{"compound": "monoclinic HgSe2TeZn2", "space_group": "Cm", "method": "SOGGA", "lowest optical phonon at the zone centre (negative if imaginary) [cm⁻¹]": 18.91}
{"compound": "orthorhombic Cd3Te4Zn", "space_group": "Amm2", "system": "uniaxial [100] strain of +3%", "method": "DFT (r2SCAN)", "lowest optical phonon at the zone centre (negative if imaginary) [cm⁻¹]": 30.25}
{"compound": "orthorhombic AsBIn3P3", "space_group": "Amm2", "method": "GFN1-xTB (tight binding)", "lowest optical phonon at the zone centre (negative if imaginary) [cm⁻¹]": 23.96}
{"compound": "orthorhombic Al2S2Se", "space_group": "Immm", "method": "hybrid DFT (HSE06)", "lowest optical phonon at the zone centre (negative if imaginary) [cm⁻¹]": 63.78}